First-principles data

Q: What does r2SCAN+rVV10 give for the reaction O-InMe2* + H2O2 → O-InMe(OMe)* + H2O (oxidant's insertion; following O-H* + InMe3 → O-InMe2* + CH4; the grafted In is bonded to one O and one OH of the surface) on α-cristobalite SiO2(101) with a single-silanol density of 4.9 nm⁻² (1.63 nm² cell) (remark: not checked against measurements; a higher saddle may lie on the way; other bonds change too; the path ends above the lowest product, and the step's own rise may be far lower)?
A: The overall ΔE‡ including the desorption step (greatest rise from any state to any that follows it) is 1.62 eV.

Task: estimate the r2SCAN+rVV10 result for the reaction O-H* + VOCl3 → O-VOCl2* + HCl (first ligand exchange) on hydroxylated m-HfO2(-111) (2.3 terminal OH nm⁻², 2.3 bridging OH nm⁻²) (1.31 nm² cell) (remark: this method missed its lab check on barriers; a lower path may exist; the path ends above the lowest product, and the step's own rise may be far lower; the products lie above the transition state; the saddle covers only part of the step; the saddle may be that of another motion).
Answer: E_a,overall incl. desorption (largest energy increase from any state to a later one) 0.62 eV

Task: estimate the RPBE//r2SCAN+rVV10 result for the ligand transfer F* + Ga(CH3)3 → CH3* + GaF(CH3)2, which hands CH3 to a top Zr atom (originally bonded to 6 F) on beta-ZrF4 (100) (1.54 nm² cell) (remark: r2SCAN+rVV10 missed its lab check on barriers; a higher saddle may lie on the way; a lower path may exist; a more strongly bound state lies off this path).
Answer: E_a,overall (largest rise from any state to a later one, incl. desorption) 1.15 eV

Q: What does HSE06-D3(BJ)//r2SCAN+rVV10 give for the etch step *Ga + *AsH2 + HF(g) → *Ga-F + AsH3(g) (HF turning AsH2 into AsH3, with its F going to Ga; once the site has reacted with 2 HF) on unpassivated In0.5Ga0.5As(110) surface (1.46 nm² cell) (remark: not checked against measurements; a better way to the gas may need less; a higher saddle may lie on the way; the alloy is an ordered stand-in; the saddle covers only a later part of the step)?
A: The effective activation energy E_a,eff (largest rise from any state to any subsequent state, desorption included) is 1.54 eV.

Q: What does BEEF-vdW on rescaled rev-vdW-DF2 geometries give for inward P transport at the C54-TiSi2(131) surface terminated by both Si and Ti (axes a < b < c, 1.4 P atoms/nm², from its most stable site on the surface to that up to 2.15 Å deep) (remark: not checked against measurements; the saddle leads to a state with a displaced host atom)?
A: The overall classical barrier height (ZPE excluded) is 4.09 eV.

Q: What does RPBE on rescaled rev-vdW-DF2 geometries give for inward migration of S at the CoSi2(111) surface with Si termination (2.0 S atoms/nm², from its most stable site on the surface to that up to 2.58 Å deep) (remark: not checked against measurements; the thin clean slab is slightly more stable with its upper planes slid; a lower route may have been missed; the saddle leads to a state with a displaced host atom)?
A: The overall classical barrier height (ZPE excluded) is 4.50 eV.

Task: estimate the rev-vdW-DF2 result for outward diffusion of N at the Ni/Si-terminated NiSi(010) surface (axes b < a < c, 1.7 N atoms/nm², from its most stable site up to 2.15 Å deep to that on the surface) (remark: not checked against measurements; a host atom moved far off its site; metastable, as a structure with a displaced host atom lies lower; a whole plane shifted sideways, so it may depend on the slab's size).
Answer: overall classical barrier height (ZPE excluded) 0.06 eV, zero-point vibrational energy (ZPVE) correction to the barrier height -0.02 eV and rate prefactor ν at 300 °C 6e+12 s⁻¹

Task: estimate the rev-vdW-DF2//r2SCAN+rVV10 result for the reaction O-H* + O-Ta(NtBu)(NEt2)2* → (O)2Ta(NtBu)(NEt2)* + HNEt2 (later ligand exchange; following O-H* + Ta(NtBu)(NEt2)3 → O-Ta(NtBu)(NEt2)2* + HNEt2; the grafted Ta is bonded to one O and one OH of the surface) on hydroxylated hexagonal La2O3(0001) at a coverage of 10.0 OH per nm² (1.20 nm² cell) (remark: r2SCAN+rVV10 missed its lab check on barriers; may be largely strain; other bonds change too; the path ends above the lowest product, and the step's own rise may be far lower).
Answer: E_a,overall incl. desorption (largest energy increase from any state to a later one) 1.01 eV